Simulation summary

Crystal	Case	Functional	Largest F-In-N angle [degrees]
gaseous InF3(NCMe)⁺	doublet, cation of: (acetonitrile)trifluoroindium	ωB97X-D3(BJ)	114